Simulation summary

We ran a thermal average over PBEsol's bands (fitted to HSE06's) on CaGe4O9 in C2, monoclinic and found that its electrons' conductivity mass on HSE06's bands is 0.370 mₑ.